{"formula": "TaNbMoAl₉", "sg": "#8", "case": "neutral Al monovacancy (V_Al) (next to 8 Al, 1 Mo and 3 Nb), 36-atom cell", "xc": "r²SCAN", "density of states within about 0.4 eV of the Fermi level [states/eV per atom]": 0.215, "net spin moment of the cell [μB]": 0.000, "largest spin moment on one atom [μB]": 0.000}
{"formula": "AlB2-type ScB2", "sg": "P6/mmm", "case": "Se substituting for B, 1 in 16", "xc": "HSE12s", "density of states within about 0.4 eV of the Fermi level [states/eV per atom]": 0.208}
{"formula": "NbMoS₃Se", "sg": "#8", "xc": "HSE06+D3(BJ)", "density of states within about 0.4 eV of the Fermi level [states/eV per atom]": 0.219, "spin polarisation near the Fermi level [%]": 7.07, "largest spin moment on one atom [μB]": 0.364}
{"formula": "Ta₃Ga₂N", "sg": "#213", "case": "P-for-N substitution (P_N), 25% P", "xc": "r2SCAN+SOC", "remark": "doubtful: the average over energy may be far from the value at the Fermi level itself, and can even change the other way", "density of states within about 0.4 eV of the Fermi level [states/eV per atom]": 0.394}
{"formula": "TiRuSi", "sg": "Pnma", "xc": "HISS", "density of states within about 0.4 eV of the Fermi level [states/eV per atom]": 0.126}
{"formula": "TaNb₂WS₈", "sg": "#160", "case": "neutral S monovacancy (V_S) (site 6 of 8), 36-atom cell", "xc": "r2SCAN+D3(BJ)", "density of states within about 0.4 eV of the Fermi level [states/eV per atom]": 0.471}
{"formula": "HfZrCTe", "sg": "#164", "xc": "HSE12", "density of states within about 0.4 eV of the Fermi level [states/eV per atom]": 0.200}
{"formula": "ZrTiVN₃", "sg": "#156", "xc": "r²SCAN", "remark": "doubtful: the cell's symmetry or starting geometry may have kept it from a lower structure", "density of states within about 0.4 eV of the Fermi level [states/eV per atom]": 0.547}